DFT results

Formula	Case	Functional	Remark	Areal sliding energy barrier [meV/Å²]	Theoretical shear strength for interlayer slip [MPa]	Monolayer 2D elastic constant C11 [N/m]	Monolayer 2D elastic constant C12 [N/m]
a bilayer of PtSSe (S-Pt-Se from the bottom) on PtSSe (Se-Pt-S from the bottom) sliding from AcB CaB to AcB AbC stacking	sites lettered from the bottom, anions in capitals	r2SCAN+rVV10	not checked against measurements	2.336	570	86.8	23.6